Simulation summary

Formula, System, Functional, Remark, Result
bare Cu(111), "bis(cyclopentadienyl)dimethylhafnium adsorbed on a full inhibitor layer of acetic acid (bound by AcOH → C2H3O2* + ½ H2; 6.7 per nm²), 1.48 nm² cell", r2SCAN+rVV10, -, "minimum distance between hydrogen atoms of the molecule and hydrogen atoms of the inhibitors 2.21 Å; z(Hf, precursor) − z(top heavy atom, undisturbed layer) 4.3 Å; adsorbate net charge from Bader analysis 0.00 e"
"methylated amorphous SiO2 (a model of SiOCH), with 2.8 Si-CH3 and 1.4 OH per nm², carrying the product of O-H* + Ru(acac)2(CO)2 → O-Ru(acac)(CO)2* + Hacac", "reaction Ru(acac)(CO)2* + H2 → RuH(CO)2* + Hacac, supercell area 1.45 nm², p_gas = 10 Pa", transition-state theory on r2SCAN+rVV10, not checked against measurements; one patch of a glass that a learned potential made; the slab may have a lower form, log10 of the desorption rate constant of the gaseous product in s⁻¹ at 250 °C 4.7; log10 of the probability of reaction per gas-surface collision at 250 °C -6.4
clean (100)-oriented TiN surface, "reaction Mo(CO)6 → Mo(CO)5* + CO* at a full inhibitor layer of benzenethiol (bound by PhSH → C6H5S* + ½ H2; 2.8 per nm²), less one molecule per cell,, supercell area of 1.78 nm²", r2SCAN+rVV10, "the inhibitors move aside, over an unknown barrier", interatomic distance between the reacting molybdenum and carbon atoms at the transition state 2.22 Å; interatomic distance between the reacting carbon and titanium atoms at the transition state 2.65 Å
OH-terminated amorphous HfO2 (6.7 OH nm⁻²), "reaction O-[C3H9Si]* + LaCp3 → O-La(C5H5)2* + [C3H9Si]C5H5 (LaCp3 = tris(cyclopentadienyl)lanthanum) at a full inhibitor layer of (dimethylamino)trimethylsilane (bound by SiMe3(NMe2) + H* → SiC3H9* + C2H7N; 2.5 per nm²), supercell area of 1.19 nm²", r2SCAN+rVV10, not checked against measurements; one patch of a glass that a learned potential made, saddle-point energy relative to the isolated reactants 2.10 eV; transition-state energy relative to the adsorbed state 3.23 eV; E(adsorbed products) − E(separated reactants) 0.56 eV; reaction energy from the separated reactants to the separated products 0.53 eV
clean tungsten (110) surface, "reaction C8H10N* + H2 → PhNMe2 + H* at a full inhibitor layer of N,N-dimethylaniline (bound by PhNMe2 → C8H10N* + ½ H2; 2.0 per nm²), supercell area of 1.48 nm²", optB88-vdW//r2SCAN+rVV10, r2SCAN+rVV10 missed its lab check on layers' densities and losses, transition-state energy relative to the adsorbed state 0.66 eV; saddle-point energy relative to the isolated reactants 0.57 eV; highest energy barrier from a minimum lying on the path itself 1.85 eV
bare Ru(0001), "tris(tert-butoxy)(hydroxy)silane adsorbed on a full inhibitor layer of aniline (bound by aniline → C6H6N* + ½ H2; 1.9 per nm²), 1.57 nm² cell, gas at 10 Pa", transition-state theory on r2SCAN+rVV10, not checked against measurements; with estimated vibrations, "log10 of the equilibrium fractional coverage by the intact molecule at 250 °C, ignoring reactions -1.5"
bare Mo(110), "bis(ethylbenzene)molybdenum adsorbed on a full inhibitor layer of butylphosphonic acid (bound by BuPO3H2 → PC4H10O3* + ½ H2; 5.9 per nm²), less one molecule per cell,, 1.54 nm² cell", rev-vdW-DF2//r2SCAN+rVV10, not checked against measurements; the reference layer relaxed to a lower form, molecular adsorption energy (negative if bound) -0.52 eV
amorphous Si3N4 with 4.3×10¹⁴ cm⁻² NH2 and 4.3×10¹⁴ cm⁻² NH, "reaction [C6H5O]* + Ru(EtCp)2 → EtCp* + [C6H5O]Ru(EtCp) (Ru(EtCp)2 = bis(ethylcyclopentadienyl)ruthenium) at a full inhibitor layer of phenol (bound by phenol → C6H5O* + H*; 1.7 per nm²), less one molecule per cell,, supercell area 1.16 nm², p_gas = 10 Pa", transition-state theory on rev-vdW-DF2//r2SCAN+rVV10, "not checked against measurements; from a constrained structure, not a true saddle; its edge-sharing tetrahedra may be unusually reactive; one patch of a glass that a learned potential made; the final products' energy is unknown; the slab has a lower form; with estimated vibrations", "log10 of the net rate per site in s⁻¹ at 150 °C, ignoring competing reactions -51.3; log10 of the net rate per site in s⁻¹ at 250 °C, ignoring competing reactions -41.8; log10 of the net rate per site in s⁻¹ at 350 °C, ignoring competing reactions -35.3"
"OH-terminated wz-CoO(0001), 5.7 bridge-bonded OH per nm², a model for cobalt's native oxide", "reaction O-H* + Hf(NMe2)4 → O-Hf(NMe2)3* + HNMe2 (Hf(NMe2)4 = tetrakis(dimethylamido)hafnium) at a full inhibitor layer of butylphosphonic acid (bound by BuPO3H2 → PC4H10O3* + H*; 2.8 per nm²), supercell area of 1.40 nm²", HSE06-D3(BJ)//r2SCAN+rVV10, "not checked against measurements; a product has no bond to the surface, and might desorb; a surface atom is drawn up, over an unknown barrier; other bonds change too", E(adsorbed products) − E(separated reactants) -1.85 eV; reaction energy from the separated reactants to the separated products -1.35 eV
OH-terminated amorphous Al2O3 (7.2 OH nm⁻²), "reaction [C4H10O3P]* + Mo(PhEt)2 → [C4H10O3P]Mo(PhEt)* + PhEt (Mo(PhEt)2 = bis(ethylbenzene)molybdenum) at a full inhibitor layer of butylphosphonic acid (bound by BuPO3H2 + OH* → PC4H10O3* + H2O; 5.4 per nm²), less one molecule per cell,, supercell area 1.11 nm², p_gas = 10 Pa", transition-state theory on optB88-vdW//r2SCAN+rVV10, "not checked against measurements; crowded by its periodic images; from a constrained structure, not a true saddle; one patch of a glass that a learned potential made; the products lie above the transition state; the reference layer relaxed to a lower form; the separated products may be too high; the slab has a lower form; with estimated vibrations", "log10 of the net rate per site in s⁻¹ at 150 °C, ignoring competing reactions -20.3; log10 of the net rate per site in s⁻¹ at 250 °C, ignoring competing reactions -15.7; log10 of the net rate per site in s⁻¹ at 350 °C, ignoring competing reactions -13.3"